amorphous InGaZnO4 of low density (4.75 g/cm³), O atom (bonded to 2 In and 2 Zn; 2.62 Å from the defect) at an O vacancy (charge 0; the missing O was bonded to 2 In and 1 Ga; nearest metals Ga at 1.4 Å, In at 1.7 Å, In at 2.3 Å, Ga at 3.3 Å and Zn at 3.8 Å) by LAK on r²SCAN geometries (remark: such values missed their lab check; a learned potential made the glass; the sign means little, as η is near 1) → nuclear quadrupole coupling constant C_Q of ¹⁷O -2.67 MHz